First-principles data

When a pair made of a substitutional calcium impurity at the gallium site and a substitutional arsenic impurity at the nitrogen site in wurtzite GaN (space group P63mc, #186) (charge 0, spin 1/2, about C3v symmetry, nucleus: Ga with 4 N at 1.96 to 1.97 Å, 3.12 Å from the atom with the most spin) is calculated with HSE06, the quadrupole coupling eQVzz/h of ⁶⁹Ga is 1.33 MHz, the field-gradient asymmetry η is 0.00, the net spin on the atom (in its Voronoi cell) is 0.003 electrons, the net s spin on the atom (in its PAW sphere) is -0.001 electrons, the net p spin on the atom (in its PAW sphere) is -0.004 electrons and the net d spin on the atom (in its PAW sphere) is 0.001 electrons.